Calculated properties

crystal; system; method; remark; Ea,rev (from adsorbed products) [eV]
GaN(10-10), with one F on each top Ga and one H on each top N; "etch step *Ga + *NH2 + HF(g) → *Ga-F + NH3(g) (HF turning NH2 into NH3; once the site has reacted with 1 HF), 0.99 nm² cell"; r2SCAN+rVV10; "not checked against measurements; a higher saddle may lie on the way; the saddle covers only a later part of the step; the saddle covers only part of the step"; 1.27